First-principles data

r²SCAN gives Fe$_2$MnAl (space group F$\bar{4}$3m) an iron 3d density of states at the Fermi energy per eV per iron atom of 0.29, a manganese 3d density of states at the Fermi energy per eV per manganese atom of 0.27 and an aluminum 3p density of states at the Fermi energy per eV per aluminum atom of 0.23.
r²SCAN predicts that Nb$_2$RhSi$_2$ (space group C2/m) has a niobium 4d density of states at the Fermi energy per eV per niobium atom of 0.59, a rhodium 4d density of states at the Fermi energy per eV per rhodium atom of 0.35 and a silicon 3p density of states at the Fermi energy per eV per silicon atom of 0.081.
r²SCAN gives Ti2NiCu (space group P4/mmm) a titanium 3d density of states at the Fermi energy per eV per titanium atom of 1.29, a nickel 3d density of states at the Fermi energy per eV per nickel atom of 0.70 and a copper 3d density of states at the Fermi energy per eV per copper atom of 0.19.
r²SCAN gives SrIr$_3$ (space group R$\bar{3}$m) a strontium 4d density of states at the Fermi energy per eV per strontium atom of 0.20 and an iridium 5d density of states at the Fermi energy per eV per iridium atom of 1.16.